Calculated properties

Crystal  Symmetry  Functional  Result
gallium vanadate  Cmcm  HSE06  theoretical minimum direct energy gap 4.84 eV; theoretical band gap including spin-orbit coupling 4.76 eV
LuTa3O9  P2_1/m  HSE06  theoretical minimum direct energy gap 5.14 eV
Rb2SbB3O8  P2_1/c  r2SCANh  theoretical minimum direct energy gap 5.63 eV; density 4.04 g/cm3; E_compound − E_competing phases -11 meV/atom
Al6IrO12  R-3  HSE06  theoretical minimum direct energy gap 1.78 eV